Computed values

When the reaction O-H* + MoCl5 → O-MoCl4* + HCl at a full inhibitor layer of 1,3-diisopropylimidazol-2-ylidene (bound by IiPr + H* → C9H17N2*; 0.7 per nm²) on amorphous SiO₂ surface bearing 4.1 OH groups per nm² (1.45 nm² slab cell, gas phase at 10 Pa) is calculated with transition-state theory on r2SCAN+rVV10 (remark: not checked against measurements; an unconfirmed saddle; one patch of a glass that a learned potential made; the slab has a lower form; with estimated vibrations), the Arrhenius activation energy of the reaction from the adsorbed state at 400 °C is 1.91 eV, the log10 of the prefactor of the reaction from the adsorbed state in s⁻¹ at 400 °C is 13.2, the log10 of the first-order rate constant for reaction of the adsorbed species, in s⁻¹, at 400 °C is -1.1, the decadic logarithm of the reverse reaction rate constant, k in s⁻¹, at 400 °C is 3.1 and the log10 of the reactive sticking coefficient at 400 °C is -2.6.